First-principles data

| compound | symmetry | case | method | remark | result |
|---|---|---|---|---|---|
| BaSr<sub>3</sub>Pd | I4mm, tetragonal | - | PBEsol | - | bulk modulus B 16 GPa |
| Co2GaGe2 | P-3m1 | - | MACE-MPA-0 (machine-learned potential) | - | G<sub>H</sub> 60.39 GPa; VRH Young's modulus 159.3 GPa; elastic stiffness c11 214.0 GPa; elastic stiffness c12 92.45 GPa; elastic stiffness c13 107.4 GPa; elastic stiffness c33 296.1 GPa |
| Hf<sub>3</sub>Ta<sub>2</sub>NbN<sub>6</sub> | P3m1, trigonal | oxygen-for-nitrogen substitution (site 4 of 6), site fraction 1/24 | SCAN+rVV10 | - | N(E) within ~0.4 eV of E<sub>F</sub> 0.278 states/eV per atom |
| 15R-ZnS (11-20) surface | - | t<sub>film</sub> = 7.6 Å | r2SCAN | - | mean distance to the closest neighbouring atom 2.270 Å; separation of the film's two opposite outermost atomic planes 6.048 Å; minimum atomic pair distance r<sub>min</sub> 2.243 Å |
| ordered Hf<sub>0.5</sub>Ti<sub>0.5</sub>O<sub>2</sub> | I4<sub>1</sub>md, tetragonal | - | vdW-DF-cx | - | mean atomic volume 11 Å3/atom |
| In<sub>4</sub>Al<sub>2</sub>P<sub>3</sub>SbAs<sub>2</sub> | R3, rhombohedral | - | LDA | doubtful: it includes the strain energy of another functional's geometry | ΔE<sub>mix</sub> vs. R3 In<sub>4</sub>Al<sub>2</sub>P<sub>3</sub>As<sub>3</sub> and R3 In<sub>4</sub>Al<sub>2</sub>P<sub>3</sub>Sb<sub>3</sub> 4.401 meV per atom |
| Au<sub>3</sub>Cu<sub>2</sub> (001) surface | C2/m, monoclinic | t<sub>film</sub> = 4.5 Å | r2SCAN | - | mean distance to the closest neighbouring atom 2.615 Å; separation of the film's two opposite outermost atomic planes 3.184 Å; minimum atomic pair distance r<sub>min</sub> 2.583 Å |
| Be<sub>8</sub>PO<sub>7</sub> | Cm, monoclinic | well-separated dopants | PBEsol | - | total spin magnetic moment of the cell 0.001 μ_B; highest spin magnetic moment among all atomic sites 0.153 μ_B |